Relaxed structures from a DFT study of ZnO (P63mc); wurtzite structure, in tension along [2-1-13]

They can include metastable forms, forms that only their symmetry keeps from distorting, and reference structures, such as a clean host or a free molecule. Many lattices were held, and may come from another functional.

The crystal (ZnO), relaxed in r2SCAN with its tensile strain held at 1% and its other strains free:
{"group": "Cc", "cell": {"a": 3.242, "b": 5.594, "c": 5.243, "beta": 90.79}, "sites": [["O", "4a", 0.4987, 0.1671, 0.3776], ["Zn", "4a", 0.0013, 0.3331, 0.4994]]}

The crystal (ZnO), relaxed in r2SCAN with its tensile strain held at 2.5% and its other strains free:
{"group": "Cc", "cell": {"a": 3.245, "b": 5.569, "c": 5.285, "beta": 91.94}, "sites": [["O", "4a", 0.0032, 0.3324, 0.1237], ["Zn", "4a", 0.4968, 0.1672, 0.9993]]}

The crystal (ZnO), relaxed in r2SCAN with its tensile strain held at 5% and its other strains free:
{"group": "Cc", "cell": {"a": 3.248, "b": 5.532, "c": 5.35, "beta": 93.96}, "sites": [["O", "4a", 0.0067, 0.3323, 0.1256], ["Zn", "4a", 0.4933, 0.1683, 0.9974]]}

The crystal (ZnO), relaxed in r2SCAN with its tensile strain held at 7.5% and its other strains free:
{"group": "Cc", "cell": {"a": 3.249, "b": 5.498, "c": 5.418, "beta": 95.98}, "sites": [["O", "4a", 0.4897, 0.1673, 0.3725], ["Zn", "4a", 0.0103, 0.3305, 0.5045]]}

The crystal (ZnO), relaxed in r2SCAN with its tensile strain held at 10% and its other strains free:
{"group": "Cc", "cell": {"a": 3.247, "b": 5.469, "c": 5.488, "beta": 98.01}, "sites": [["O", "4a", 0.0138, 0.3327, 0.1294], ["Zn", "4a", 0.4862, 0.1695, 0.9936]]}

The crystal (ZnO), relaxed in r2SCAN with its tensile strain held at 12.5% and its other strains free:
{"group": "Cc", "cell": {"a": 3.243, "b": 5.451, "c": 5.557, "beta": 100.13}, "sites": [["O", "4a", 0.0175, 0.3334, 0.1311], ["Zn", "4a", 0.4825, 0.1693, 0.9919]]}

The crystal (ZnO), relaxed in r2SCAN with its tensile strain held at 15% and its other strains free:
{"group": "Cc", "cell": {"a": 3.235, "b": 5.441, "c": 5.627, "beta": 102.28}, "sites": [["O", "4a", 0.4788, 0.1652, 0.3675], ["Zn", "4a", 0.0212, 0.3307, 0.5095]]}

The crystal (ZnO), relaxed in r2SCAN with its tensile strain held at 17.5% and its other strains free:
{"group": "Cc", "cell": {"a": 3.218, "b": 5.442, "c": 5.703, "beta": 104.49}, "sites": [["O", "4a", 0.4749, 0.1628, 0.3655], ["Zn", "4a", 0.0251, 0.3308, 0.5115]]}

The crystal (ZnO), relaxed in r2SCAN with its tensile strain held at 20.62% and its other strains free:
{"group": "Cc", "cell": {"a": 3.116, "b": 5.519, "c": 5.595, "beta": 102.66}, "sites": [["O", "4a", 0.3512, 0.4051, 0.1398], ["Zn", "4a", 0.2718, 0.0835, 0.9832]]}

The crystal (ZnO), relaxed in r2SCAN with its tensile strain held at 20.31% and its other strains free:
{"group": "Cc", "cell": {"a": 3.153, "b": 5.494, "c": 5.659, "beta": 103.95}, "sites": [["O", "4a", 0.3544, 0.4074, 0.1381], ["Zn", "4a", 0.2686, 0.0831, 0.9849]]}

The crystal (ZnO), relaxed in r2SCAN with its tensile strain held at 20% and its other strains free:
{"group": "Cc", "cell": {"a": 3.163, "b": 5.481, "c": 5.681, "beta": 104.5}, "sites": [["O", "4a", 0.1451, 0.4083, 0.8623], ["Zn", "4a", 0.2319, 0.0827, 0.0147]]}

The crystal (ZnO), relaxed in r2SCAN with its tensile strain held at 19.05% and its other strains free:
{"group": "Cc", "cell": {"a": 3.186, "b": 5.463, "c": 5.731, "beta": 105.88}, "sites": [["O", "4a", 0.3567, 0.4102, 0.1364], ["Zn", "4a", 0.2663, 0.0819, 0.9866]]}

The crystal (ZnO), relaxed in r2SCAN with its tensile strain held at 19.58% and its other strains free:
{"group": "Cc", "cell": {"a": 3.172, "b": 5.476, "c": 5.701, "beta": 105.09}, "sites": [["O", "4a", 0.3557, 0.4093, 0.1371], ["Zn", "4a", 0.2673, 0.0826, 0.9859]]}

The crystal (ZnO), relaxed in PBEsol with its tensile strain held at 1% and its other strains free:
{"group": "Cc", "cell": {"a": 3.234, "b": 5.579, "c": 5.243, "beta": 90.8}, "sites": [["O", "4a", 0.4986, 0.1671, 0.3771], ["Zn", "4a", 0.0014, 0.3331, 0.4999]]}

The crystal (ZnO), relaxed in PBEsol with its tensile strain held at 2.5% and its other strains free:
{"group": "Cc", "cell": {"a": 3.237, "b": 5.554, "c": 5.281, "beta": 92.0}, "sites": [["O", "4a", 0.4966, 0.1676, 0.376], ["Zn", "4a", 0.0034, 0.3327, 0.501]]}

The crystal (ZnO), relaxed in PBEsol with its tensile strain held at 5% and its other strains free:
{"group": "Cc", "cell": {"a": 3.241, "b": 5.517, "c": 5.347, "beta": 94.01}, "sites": [["O", "4a", 0.0068, 0.3319, 0.1259], ["Zn", "4a", 0.4932, 0.168, 0.9971]]}

The crystal (ZnO), relaxed in PBEsol with its tensile strain held at 7.5% and its other strains free:
{"group": "Cc", "cell": {"a": 3.243, "b": 5.485, "c": 5.413, "beta": 96.05}, "sites": [["O", "4a", 0.0104, 0.3322, 0.1277], ["Zn", "4a", 0.4896, 0.1689, 0.9953]]}

The crystal (ZnO), relaxed in PBEsol with its tensile strain held at 10% and its other strains free:
{"group": "Cc", "cell": {"a": 3.242, "b": 5.457, "c": 5.483, "beta": 98.07}, "sites": [["O", "4a", 0.486, 0.1672, 0.3705], ["Zn", "4a", 0.014, 0.3302, 0.5065]]}

The crystal (ZnO), relaxed in PBEsol with its tensile strain held at 12.5% and its other strains free:
{"group": "Cc", "cell": {"a": 3.24, "b": 5.436, "c": 5.551, "beta": 100.16}, "sites": [["O", "4a", 0.4825, 0.1664, 0.3689], ["Zn", "4a", 0.0175, 0.3299, 0.5081]]}

The crystal (ZnO), relaxed in PBEsol with its tensile strain held at 15% and its other strains free:
{"group": "Cc", "cell": {"a": 3.233, "b": 5.423, "c": 5.623, "beta": 102.29}, "sites": [["O", "4a", 0.0209, 0.3347, 0.1327], ["Zn", "4a", 0.4791, 0.1699, 0.9903]]}

The crystal (ZnO), relaxed in PBEsol with its tensile strain held at 17.5% and its other strains free:
{"group": "Cc", "cell": {"a": 3.219, "b": 5.426, "c": 5.696, "beta": 104.51}, "sites": [["O", "4a", 0.4754, 0.1632, 0.3658], ["Zn", "4a", 0.0246, 0.3306, 0.5112]]}

The crystal (ZnO), relaxed in PBEsol with its tensile strain held at 20% and its other strains free:
{"group": "Cc", "cell": {"a": 3.166, "b": 5.472, "c": 5.672, "beta": 104.54}, "sites": [["O", "4a", 0.355, 0.4082, 0.1369], ["Zn", "4a", 0.268, 0.082, 0.9861]]}

The crystal (ZnO), relaxed in PBEsol with its tensile strain held at 20.62% and its other strains free:
{"group": "Cc", "cell": {"a": 3.145, "b": 5.488, "c": 5.631, "beta": 103.45}, "sites": [["O", "4a", 0.1466, 0.4064, 0.8619], ["Zn", "4a", 0.2304, 0.0824, 0.0151]]}

The crystal (ZnO), relaxed in PBEsol with its tensile strain held at 19.18% and its other strains free:
{"group": "Cc", "cell": {"a": 3.189, "b": 5.452, "c": 5.725, "beta": 105.87}, "sites": [["O", "4a", 0.3568, 0.4101, 0.1358], ["Zn", "4a", 0.2662, 0.0813, 0.9872]]}

The crystal (ZnO), relaxed in RPBE with its tensile strain held at 1% and its other strains free:
{"group": "Cc", "cell": {"a": 3.323, "b": 5.734, "c": 5.383, "beta": 90.77}, "sites": [["O", "4a", 0.4989, 0.1671, 0.3775], ["Zn", "4a", 0.0011, 0.3332, 0.4995]]}

The crystal (ZnO), relaxed in RPBE with its tensile strain held at 2.5% and its other strains free:
{"group": "Cc", "cell": {"a": 3.327, "b": 5.712, "c": 5.425, "beta": 91.92}, "sites": [["O", "4a", 0.0028, 0.3324, 0.1235], ["Zn", "4a", 0.4972, 0.167, 0.9995]]}

The crystal (ZnO), relaxed in RPBE with its tensile strain held at 5% and its other strains free:
{"group": "Cc", "cell": {"a": 3.333, "b": 5.678, "c": 5.496, "beta": 93.84}, "sites": [["O", "4a", 0.4945, 0.168, 0.3749], ["Zn", "4a", 0.0055, 0.3326, 0.5021]]}

The crystal (ZnO), relaxed in RPBE with its tensile strain held at 7.5% and its other strains free:
{"group": "Cc", "cell": {"a": 3.337, "b": 5.648, "c": 5.568, "beta": 95.77}, "sites": [["O", "4a", 0.0081, 0.3319, 0.1265], ["Zn", "4a", 0.4919, 0.1678, 0.9965]]}

The crystal (ZnO), relaxed in RPBE with its tensile strain held at 10% and its other strains free:
{"group": "Cc", "cell": {"a": 3.341, "b": 5.626, "c": 5.642, "beta": 97.69}, "sites": [["O", "4a", 0.4894, 0.1677, 0.3723], ["Zn", "4a", 0.0106, 0.3319, 0.5047]]}

The crystal (ZnO), relaxed in RPBE with its tensile strain held at 12.5% and its other strains free:
{"group": "Cc", "cell": {"a": 3.343, "b": 5.609, "c": 5.718, "beta": 99.61}, "sites": [["O", "4a", 0.0129, 0.3329, 0.1286], ["Zn", "4a", 0.4871, 0.168, 0.9944]]}

The crystal (ZnO), relaxed in RPBE with its tensile strain held at 15% and its other strains free:
{"group": "Cc", "cell": {"a": 3.342, "b": 5.598, "c": 5.798, "beta": 101.49}, "sites": [["O", "4a", 0.0148, 0.3338, 0.1293], ["Zn", "4a", 0.4852, 0.1675, 0.9937]]}

The crystal (ZnO), relaxed in RPBE with its tensile strain held at 17.5% and its other strains free:
{"group": "Cc", "cell": {"a": 3.339, "b": 5.597, "c": 5.878, "beta": 103.43}, "sites": [["O", "4a", 0.4835, 0.1649, 0.3704], ["Zn", "4a", 0.0165, 0.3333, 0.5066]]}

The crystal (ZnO), relaxed in RPBE with its tensile strain held at 21.25% and its other strains free:
{"group": "Cc", "cell": {"a": 3.308, "b": 5.63, "c": 5.994, "beta": 105.6}, "sites": [["O", "4a", 0.3552, 0.4113, 0.1271], ["Zn", "4a", 0.2678, 0.0826, 0.9959]]}

The crystal (ZnO), relaxed in RPBE with its tensile strain held at 20% and its other strains free:
{"group": "Cc", "cell": {"a": 3.326, "b": 5.611, "c": 5.971, "beta": 105.25}, "sites": [["O", "4a", 0.4808, 0.163, 0.3723], ["Zn", "4a", 0.0192, 0.333, 0.5047]]}
